DFT results

Within PBEsol, a Gd_Ti center in C54 titanium disilicide (Fddd) (on 1 of 12 sublattice sites) is found to have a cell length a of 4.808 angstrom, a lattice constant b of 8.253 angstrom, a lattice parameter c of 8.601 angstrom, a ⟨d⟩ from the doped site to its 10 NNs of 2.782 angstrom and a change in cell volume per atom of 3.169 %. Within r2SCAN+rVV10, a Re_Mo center (site 6 of 7) in Nb3Mo13 (Amm2) (on 1 of 26 sublattice sites) is found to have a density of electronic states g(E) within roughly 0.4 eV on either side of the Fermi level of 0.519 states/eV per atom. Y2Cu2Te (P-6m2) was studied in SevenNet-0 (machine-learned potential), where its isotropic shear modulus μ (Hill approximation) equals 22.64 GPa, its modulus of elasticity (Hill average) equals 60.38 GPa, its elastic stiffness constant C11 equals 89.38 GPa, its elastic stiffness constant C12 equals 55.92 GPa, its elastic stiffness constant C13 equals 43.45 GPa and its elastic stiffness constant C33 equals 82.21 GPa. TiTaPtS6 (P1) was studied in r2SCAN+D3(BJ), where its V/N equals 19 A^3/atom. Within HISS, an isolated sheet of HfSTe (remark: doubtful) is found to have an ionization potential of 5.3 eV. Within r²SCAN, Hf4Cu4Ge2Si2BiSb3 (Fmm2) is found to have an avg. distance from Bi to its 8 NNs of 2.840 angstrom. Within PBEsol, a Sc_Cd center in cinnabar cadmium telluride (P3_121) (on 1 of 12 sublattice sites) (remark: doubtful) is found to have an energy of substitution of -0.8 eV. Within PBEsol, the (110) surface of BaCaZn (P4/mmm) (5.5 Å film) is found to have a specific surface energy of 0.5 J/m². A neutral V_Mn center in MnPd5Bi (P4/mmm) (calculated in a cell of 28 atoms) was studied in PBEsol+DMFT, where its largest screened d-shell local moment in the paramagnetic phase equals 4.201 μB and its highest instantaneous on-site magnetic moment of the d electrons equals 4.272 μB. Within HSEsol, ErMn2Ge2 (I4/mmm) is found to have a calculated bandgap energy of 0.0 eV. Within r²SCAN, a (100)-oriented film of Sr4Sb2N (≈10-Å-thick layer with the outermost Sb substituted by As, indices in the ordered crystal's lattice basis) is found to have a workfunction of 3.3 eV. A neutral Al vacancy (6-fold site) in Ir2Cu3Al3 (P3m1) (32-atom cell, from the pure elements) was studied in vdW-DF2 (remark: doubtful: it includes the strain energy of another functional's geometry), where its formation energy equals 0.7 eV. Within LDA, a neutral Ni-on-Co antisite in Co4NiSi5 (P4/m) (30-atom cell) is found to have a density of electronic states g(E) within roughly 0.4 eV on either side of the Fermi level of 0.571 states/eV per atom, a spin polarization near EF of -4.84 %, a net spin magnetization integrated over the cell of 1.61 μB and a maximum local spin moment of 0.255 μB. Within LDA, AgZnVO4 (I-4) is found to have an electron effective mass of 0.85 m0. Within r²SCAN, the (100) surface of LaZn4 (Cmcm) (12.5 Å film) (remark: doubtful) is found to have a density of electronic states g(E) within roughly 0.2 eV on either side of the Fermi level of 0.595 states/eV per atom. Within PBEsol, the (110) surface of MgZr3Co2 (P4/mmm) (6.5 Å film) is found to have a workfunction of 3.8 eV. Within PBEsol, YScCu (I4mm) is found to have a formation enthalpy of -0.1 eV atom⁻¹. Within rVV10, an Au_Sn center in Sn2ZrF8 (C2/m) (on 1 of 6 sublattice sites) is found to have an energy of substitution of 5.1 eV. Within HISS, a (11-20)-oriented film of Y2PtAs2 (≈8-Å-thick layer with the outermost Pt substituted by Ag, indices in the ordered crystal's lattice basis) is found to have a workfunction of 3.5 eV. A (101) slab of RhPd5 (P4/mmm) (10.6 Å thick layer) was studied in PBEsol, where its workfunction equals 4.9 eV. ZrV4Ru5 (P4/mmm) was studied in GAM (remark: doubtful: it includes the strain energy of another functional's geometry), where its formation enthalpy equals -0.3 eV atom⁻¹. ordered Al0.375In0.375Ga0.25P0.25As0.75 (Cm) was studied in HSE06, where its calculated bandgap energy equals 1.4 eV. A neutral Al vacancy in Hf3Au2CuAl3 (P31m) (27-atom cell, from the pure elements) was studied in PBEsol, where its formation energy equals 2.4 eV. Within HSE06, a Cd_Al center in YAlGe (I4/mmm) (on 1 of 10 sublattice sites) is found to have an energy of substitution of 0.3 eV.